Q: What does HSE06 ΔSCF give for an Al atom (bonded to 3 O at 1.70 to 1.81 Å and 1 N at 1.86 Å; bonded to the added N; 2.0 Å into the amorphous Al2O3 from the interface) at an O vacancy with added N (charge 0; spin moment 1 μB; 1.4 Å into the amorphous Al2O3 from the interface) in a stack of amorphous Al2O3 on amorphous InGaZnO4 (remark: atoms' shifts narrowly missed their lab check; one small model of the interface; the mean of any spin-split line; the frozen core made Al's shifts 12% off in test molecules)?
A: The Al 2p XPS peak shift toward higher binding energy from the average position inside the amorphous Al2O3 before the defect is introduced is -0.51 eV.

Task: estimate the PBEsol on HSE06 geometries result for the Ga_Al–V_O pair in sapphire (Al2O3) (defect charge -1, electron spin 1/2, point symmetry ~C1).
Answer: integrated spin density summed over all Al sites 0.38 electrons, integrated spin density summed over all Ga sites 0.28 electrons and integrated spin density summed over all O sites 0.33 electrons